DFT results

Crystal	System	Theory	Remark	Energy of the transition state less that on the clean surface, both relative to the gas [eV]
step H2O* + Cl* → HCl* + OH* on Mo(110) with a preadsorbed Cl coverage of 8.9 nm⁻²	supercell area of 1.12 nm²	rev-vdW-DF2	this method missed its lab check on clean surfaces' barriers; the layer rearranges into a higher form than its reference, and a lower one may exist; it binds differently on the clean surface; the clean surface's value is doubtful	1.29